compound  symmetry  case  theory  result
ordered In$_{0.5}$Ga$_{0.5}$AlO$_{3}$ (10-10)  No. 164  5.5 Å thick film  PBE+D3(BJ)  conduction band minimum below the vacuum level 4.69 eV
ordered BiSbSe$_{1.5}$Te$_{1.5}$  No. 8  free-standing 2D crystal, 2-layer  SevenNet-0+D3(BJ) (machine-learned potential)  energy of cleavage 0.46 J/m^2
orthorhombic MgGeN$_{2}$ (100)  No. 33  8.3 Å thick film  PBE+D3  valence band maximum below the vacuum level 4.84 eV
GaBNSb  R3m  neutral B-on-Ga antisite, 28-atom cell  rev-vdW-DF2  density of electronic states g(E) within roughly 0.4 eV on either side of the Fermi level 0.200 states/eV per atom